Crystal, Space group, Case, Method, Remark, Result
O* on clean GaP(110), -, adsorbate density 0.80 nm^-2, r²SCAN+rVV10, a bond of the surface opens, deformation energy of the surface 1.10 eV; interaction energy of the deformed adsorbate and surface -5.84 eV; nonlocal dispersion term of the adsorption energy -0.08 eV; zero-point energy change on adsorption 0.08 eV; highest harmonic wavenumber of the adsorbate 918 cm-1
Si-terminated bare CoSi2(111) surface (outermost trilayer Si-Co-Si), -, "surface Si atom (bonded to 3 Co and 3 Si, and to C of the adsorbate; level with the adsorbate-free surface's top heavy atom) beside reacted GaEt3 (split into C4H10Ga (on Co and Si) and C2H5 (on Si)), 0.91 nm⁻² coverage", PBEsol ΔSCF on r²SCAN+rVV10 geometries, "its lab check passed, but had no case like this; other products may be lower", "core-level Si 2p3/2 binding energy (from the Fermi level, calibrated to one measured line) 99.12 eV; core-level Si 2p3/2 binding-energy shift (relative to the substrate's own line) -0.46 eV"
fourth transition state in the aqueous cleavage of the Si-N bond of Si(NH2)2F-N(SiH3)2 (a cluster model of silicon nitride) by water (helped by H3PO4), -, "3 further explicit waters, etchant at 1 mol/L, associative path; at this point: Si-O forms", ωB97M-V/SMD//B3LYP-D4, -, Si-N Wiberg bond order (bond to the leaving group) 0.70; intrinsic atomic orbital charge on the central Si 1.83 e; intrinsic atomic orbital charge on the leaving N -1.34 e; Si-O Wiberg bond order (forming bond) 0.08
dissociation of adsorbed SiHN(CH3)2 into SiN(CH3)2* and H* on Si-terminated NbSi2(10-12), -, -, harmonic transition-state theory on RPBE//rev-vdW-DF2, -, "log10 of the backward rate constant in s⁻¹ (300 °C, per site at unit coverages) 6.1"
"missing O atom with 2 H atoms added, near the boundary of amorphous HfO2 on amorphous InGaZnO4", -, "a-HfO2 side of interface 1, d = 0.0 Å", HISS, one site in one model; includes a wider rearrangement of the stack; a lower structure may be missing; the passivant doesn't stay bonded at the defect; its depth differs with its charge; not checked against measurements, binding energy (positive if bound) relative to 2 free H atoms (Fermi level at the VBM of amorphous InGaZnO4) 12.08 eV; binding energy (positive if bound) relative to 2 free H atoms (Fermi level at mid-gap of amorphous InGaZnO4) 8.53 eV; binding energy (positive if bound) relative to 2 free H atoms (Fermi level at the CBM of amorphous InGaZnO4) 4.97 eV
β-Si3N4, P63/m, "Bi on Si's site, net spin 1 μB at charge -2 and 0 μB at charge -3", DD-r²SCAN, "it has rearranged away from the named sites; one vibration describes it poorly; such barriers missed their lab check, and real ones can be far lower", classical capture barrier from the configuration-coordinate curves (electron capture at charge -2) 0.02 eV; Marcus capture barrier (electron capture at charge -2) 0.00 eV
perovskite (BaTiO3)_8 containing 4 substitutional Ca at Ba positions, -, "one SQS supercell at zero stress, Pmm2 symmetry, apc ≤ bpc ≤ cpc", DFT-PBEsol, not checked against measurements; the perovskite cell's tilts and polarity may come from its cation order; includes local shifts around the defects, mean polar displacement of Ti along a 0.000 Å; mean polar displacement of Ti along b 0.000 Å; mean polar displacement of Ti along c 0.239 Å
lone Ru adatom on two epitaxial Co monolayers strained to the in-plane lattice of the underlying Cu(111), -, -, transition-state theory on RPBE with PBEsol's prefactor, "not checked against measurements; the added element's arrangement is assumed; only a scale, as the barrier is under 3 kT", rate per path of hopping in the easiest direction (25 °C) 1.4e+11 s⁻¹; rate per path of hopping in the easiest direction (100 °C) 2.4e+11 s⁻¹; rate per path of hopping in the easiest direction (250 °C) 4.6e+11 s⁻¹; rate per path of hopping in the easiest direction (400 °C) 6.5e+11 s⁻¹
reaction Ru(C2H5)Cp(CO)2(g) + (CH3)3CNH2(g) → Ru(s) + 5 C2H4(g) + HCN(g) + 2 CO(g), -, -, CCSD(T) with measured sublimation enthalpies, -, reaction enthalpy at 298 K 5.29 eV
amorphous InGaZnO4 of low density (4.75 g/cm³), -, "O atom (of a hydroxyl; neighbours Zn at 1.91 Å (which has 3 O), Ga at 1.95 Å (4 O); H at 0.972 Å; 0.97 Å from the defect) at interstitial H (charge +1; as a hydroxyl; nearest metals Zn at 2.4 Å, Ga at 2.5 Å, Zn at 2.7 Å, Zn at 3.3 Å and Zn at 3.3 Å)", r²SCAN ΔSCF, "a learned potential made the glass; includes a lasting rearrangement of the glass; without the cell's charged background, about 0.2 eV higher per unit of positive charge", core-level O 1s binding-energy shift (relative to its element's mean in the defect-free film) 2.15 eV
PF3 adsorbed on the Co/Si-terminated CoSi(100) surface, -, -, detailed balance with unit sticking on optB88-vdW//rev-vdW-DF2, the same calculation in rev-vdW-DF2 missed its lab check on binding energies, log10 of the desorption rate constant in s⁻¹ (200 °C) -2.1; log10 of the desorption rate constant in s⁻¹ (300 °C) 1.1; log10 of the desorption rate constant in s⁻¹ (400 °C) 3.3
GeSi3, P-4m2, "Na on Si's site, an ordered alloy, on the 2g site with 2 Si + 2 Ge neighbours at a mean 2.38 Å, with the pure elements as reservoirs", DFT-HSE06, not checked against measurements, formation energy with Fermi level in mid gap 3.78 eV; most stable charge with Fermi level in mid gap 0.00 e; formation energy with Fermi level at valence band top (charge +1) 3.56 eV; formation energy with Fermi level at valence band top (charge 0) 3.78 eV; formation energy with Fermi level at valence band top (charge -1) 4.60 eV; formation energy with Fermi level at valence band top (charge -2) 5.50 eV
formation of rearranged ZrH2(SH)⁻ and neutral H by DEA to ZrH3(SH) in the gas phase, -, -, r²SCAN-D4//ωB97X-D3(BJ), not checked against measurements, thermochemical threshold energy at 0 K -0.17 eV
threefold-coordinated Si atom (C_3≡Si•) near the interface of SiO2 on polar 4H-SiC faces, -, "0.8 Å into the 4H-SiC from interface 1, the Si face, (0001), of 4H-SiC against SiO2, total charge 0, reaction: Si• + H2 → Si-H + H", LC-ωPBE, "one path at one site in one model; the released atom ends up bonded, not free; the same calculation in HSE06 missed its lab check", energy of the initial state relative to the neutral dangling bond alone and H2 in the gas 0.11 eV; energy of the transition state relative to the neutral dangling bond alone and H2 in the gas 1.18 eV; energy of the final state relative to the neutral dangling bond alone and H2 in the gas -1.30 eV; reaction energy from separated reactants to separated products 0.81 eV
an adatom of Ni on free-standing monolayer 1T-HfSe2, -, -, rev-vdW-DF2, -, most stable charge with Fermi level in mid gap 0.00 e
tetragonal polymorph of Hf0.5Zr0.5O2 (P42/nmc), -, "coherent with the (101) plane of the polar phase at +2% biaxial strain, in its own most stable orientation, one SQS supercell (Hf16Zr16O64)", DFT (LDA), "not checked against measurements; the tetragonal cell is distorted, and is tetragonal only on average", mean optical permittivity 5.34
"shorted BaTiO3 FeCAP (P4mm phase, (001) orientation) with SrO-terminated SrRuO3(001) on both sides", -, "17 cation planes thick, ending in TiO2, cubic perovskite SrRuO3 strained to fit the film, abrupt single-domain model, with Al in place of all the outermost cations at its top interface, polarized toward the top interface, reached by spontaneous reversal from the opposite polarity", PBEsol on r²SCAN+rVV10 geometries, the same calculation in HSE06 missed its lab check; sensitive to spin, electron barrier (interface that the polarization points away from) 1.03 eV; electron barrier (interface that the polarization points toward) 0.98 eV; hole barrier (interface that the polarization points away from) 0.79 eV; hole barrier (interface that the polarization points toward) 0.85 eV
amorphous HfO2 with 6.7 OH per nm², -, "reaction OH* + BuPO3H2 → O2P(OH)Bu* + H2O (BuPO3H2 = butylphosphonic acid), 1.19 nm² cell, gas at 10 Pa", transition-state theory on HSE06-D3(BJ)//r²SCAN+rVV10, r2SCAN+rVV10 missed its lab check on sticking probabilities; a higher saddle may lie on the way; a lower path may exist; one patch of a glass that a learned potential made; with estimated vibrations, Arrhenius activation energy of the reaction from the adsorbed state (250 °C) 0.17 eV; log10 of the rate constant of the reaction from the adsorbed state in s⁻¹ (250 °C) 11.0; log10 of the reverse rate constant in s⁻¹ (250 °C) 12.1; log10 of the reaction probability per collision (250 °C) 0.0
gas-phase reaction e + TaH2F2 → TaH2F + F⁺ + 2e, -, -, PBE0-D3(BJ)//ωB97X-D3(BJ), not checked against measurements, thermochemical threshold energy at 0 K 23.95 eV
rs-Al0.75Sc0.25N with 2.08 cation% La, -, "no applied stress, one SQS realization with cell contents Al35Sc12LaN48", DFT (LDA), the same calculation in r2SCAN+rVV10 missed its lab check, energy relative to the wurtzite phase 113.7 meV per formula unit
AlCl2I adsorbed on Al-terminated θ-CuAl2(001), -, -, rev-vdW-DF2, -, shortest bond from adsorbate Al to surface Al 2.55 Å; shortest bond from adsorbate Cl to surface Al 2.41 Å; shortest bond from adsorbate I to surface Al 2.80 Å; longest Al-Cl bond length within the adsorbate 2.33 Å; Al-I bond length within the adsorbate 2.74 Å
the gas-phase dissociation Zr(NH2)3(NMe2) → Zr(NH2)3 + NMe2, -, -, B2GP-PLYP-D3(BJ)//ωB97X-D3(BJ), not checked against measurements, bond dissociation energy at 0 K 3.83 eV
Ge–O bond cleavage in GeH(GeH3)2–OH (germanium cluster model) by HCl in aqueous solution, -, "extra explicit H2O: 3, etchant: 1 mol/L, preassociated, mechanism: associative, path: alternative to lowest found", ωB97M-V/SMD//B3LYP-D4, "this method missed its lab check; rough, as a constrained structure stands in for a saddle", Gibbs energy barrier at 25 °C (largest rise from the reactants or any minimum reached first) 24.5 kJ/mol
gaseous MnH(CO)4, -, name: tetracarbonylhydridomanganese, PBE0-D3(BJ)//ωB97X-D3(BJ), not checked against measurements; a ground state's spin is unsure, adiabatic ionization energy 8.06 eV
pristine TiN(100), -, "reaction butanal → C4H8O* (in which its C bonds to the surface's N), surface cell area 1.16 nm²", RPBE//r²SCAN+rVV10, r2SCAN+rVV10 missed its lab check on barriers; the path was followed in a higher electronic state, activation barrier (from the adsorbed state) 0.76 eV; transition-state energy (relative to the separated reactants) 0.61 eV
CH2C(CH)O* dissociation into CH2CO* and CH* on Ni(111), -, -, harmonic transition-state theory on r²SCAN+rVV10//rev-vdW-DF2, the same calculation in rev-vdW-DF2 missed its lab check on barriers, "log10 of the forward rate constant in s⁻¹ (200 °C) 7.3; log10 of the forward rate constant in s⁻¹ (300 °C) 8.4; log10 of the forward rate constant in s⁻¹ (400 °C) 9.2; log10 of the backward rate constant in s⁻¹ (300 °C, per site at unit coverages) 7.5"
[Ta(C2F3O2)(OH)4(H2O)]⁰(aq), -, "distorted octahedral, singlet, ligand bound by 1 carboxyl O; ligand, in any protonation state: trifluoroacetate", B3LYP-D4/C-PCM with no outer waters, -, bond length from Ta to the ligand's carboxyl O 2.198 Å; shortest bond length from Ta to hydroxide 1.918 Å; longest bond length from Ta to hydroxide 1.925 Å; bond length from Ta to water 2.284 Å
Mn segregated to the coincidence interface between Ru(0001) and O-terminated alpha-quartz SiO2(0001), -, "area per solute 0.82 nm², supercell with 13:4 surface cells, rotation angle 13.9°, in-plane strains in SiO2 of -0.9% and -0.9%", DFT-PBEsol, "not checked against measurements; an idealized interface, with no sites tried inside the SiO2", segregation energy from a substitutional site in bulk Ru (negative if bound) (most stable site) -0.68 eV
"Zr–Pd pair (neutral atoms, isolated)", -, most stable electronic state found, scalar-relativistic r²SCAN, -, energy of the next electron configuration found above the lowest (1.6 Å apart) 0.59 eV; energy of the next electron configuration found above the lowest (1.8 Å apart) 0.54 eV; energy of the next electron configuration found above the lowest (2 Å apart) 0.50 eV; energy of the next electron configuration found above the lowest (2.2 Å apart) 0.32 eV
one Mo atom on free-standing pristine monolayer 1T-HfS2, -, where it lands, r²SCAN+rVV10, -, Bader charge of Mo 0.71 e; Hirshfeld moment of Mo 0.00 μB; net spin moment 0 μB; shortest Mo-S distance 2.31 Å; shortest Mo-Hf distance 2.94 Å
"hydroxylated bixbyite In2O3(111), with 3.4 bridging OH per nm²", -, "C atom (in C6H6N; bonded to H and 2 C; one of 5 alike) of the adsorbed product of the step OH* + aniline → NHPh* + H2O, coverage 0.56 per nm²", PBEsol ΔSCF on r²SCAN+rVV10 geometries, not checked against measurements; the product may have lower forms, "core-level C 1s binding-energy shift (relative to C bonded to H and 2 C in gaseous aniline, 1.39 and 1.40 Å from its heavy neighbours) -1.37 eV"
"hydroxylated α-Al2O3(0001), with 15.3 bridging OH per nm²", -, "reaction O-AlMe2* → O-Al(CH2)* + CH4 (hydrogen transfer between ligands; following O-H* + AlMe3 → O-AlMe2* + CH4; the grafted Al is bonded to one O and one OH of the surface), 1.37 nm² cell", rev-vdW-DF2//r²SCAN+rVV10, not checked against measurements; a lower path may exist, activation barrier 2.80 eV; reverse barrier (from the adsorbed products) 1.09 eV